DFT results

the gas-phase protolysis SiH2INH2 + NH3 → SiH2(NH2)2 + HI was studied in ωB97X-D3(BJ), where its S(TS) − ΣS(isolated starting reactants) at 298 K and 1 bar for step 1 of 2 on the singlet path equals -155.7 J/(mol K) and its zero-point energy contribution to the transition-state enthalpy relative to the separated reactants (singlet pathway, step 1 of 2) equals 15.1 kJ mol⁻¹. Within ωB97X-D3(BJ), the gas-phase ligand exchange MoCp2Cl2 + AlH3 → MoHCpCl2 + AlH2Cp is found to have a S(TS) − S(reactants) at 298 K and 1 bar, triplet path, step 1 of 2, reactants at infinite separation of -152.7 J/(mol K) and a zero-point energy contribution to the TS enthalpy, step 1 of 2, triplet path, relative to isolated reactants of 7.8 kJ mol⁻¹.